DFT results

Q: What does HSE06 hybrid DFT give for orthorhombic KAl2(PO4)2(OH)·4H2O (Pba2, no. 32)?
A: The theoretical band gap is 6.92 eV.

Q: What does r2SCAN+U give for cubic Bi4 Mn6 O19 (I23, no. 197)?
A: The theoretical band gap is 0.00 eV.

Task: estimate the HSE06 hybrid DFT result for tetragonal Ba1 La2 S5 Zn1 (I4/mcm, no. 140).
Answer: theoretical band gap 2.33 eV

Task: estimate the HSE06 hybrid DFT result for orthorhombic ordered TiI1.5Cl0.5 (Pmn21, no. 31).
Answer: theoretical band gap 2.50 eV

Task: estimate the HSE06 hybrid DFT result for C18H24N2O4 (P-1).
Answer: theoretical band gap 5.37 eV

Q: What does HSE06 hybrid DFT give for orthorhombic As2 Co1 Mn1 (Pmc21, no. 26)?
A: The theoretical band gap is 0.00 eV.

Q: What does r2SCAN meta-GGA give for tetragonal Mg3 Sc1 Y2 (P4/mmm, no. 123)?
A: The theoretical band gap is 0.00 eV.

Task: estimate the HSE06 hybrid DFT result for rhombohedral Ni4 Pt3 (R3, no. 146).
Answer: theoretical band gap 0.00 eV

Task: estimate the HSE06 hybrid DFT result for Na2AsS2 (C2/m).
Answer: theoretical band gap 0.00 eV

Q: What does r2SCAN meta-GGA give for monoclinic Cu4 Ni1 Zn3 (C2/m, no. 12)?
A: The theoretical band gap is 0.00 eV.

Q: What does HSE06 hybrid DFT give for monoclinic Cr1 F5 (P21, no. 4)?
A: The theoretical band gap is 3.02 eV.

Q: What does HSE06 hybrid DFT give for monoclinic Ni3 S16 Ta4 (C2/m, no. 12)?
A: The theoretical band gap is 0.00 eV.

Task: estimate the HSE06 hybrid DFT result for tetragonal Na4 O5 Sb1 (I4, no. 79).
Answer: theoretical band gap 0.75 eV

Q: What does HSE06 hybrid DFT give for cubic Cr1 Cs1 N2 (Fd-3m, no. 227)?
A: The theoretical band gap is 0.00 eV.

Task: estimate the HSE06 hybrid DFT result for monoclinic Ba3 Cr2 O9 Zr1 (C2, no. 5).
Answer: theoretical band gap 2.30 eV

Task: estimate the r2SCAN meta-GGA result for tetragonal B2 Co5 Fe1 Sc2 (P4/mbm, no. 127).
Answer: theoretical band gap 0.00 eV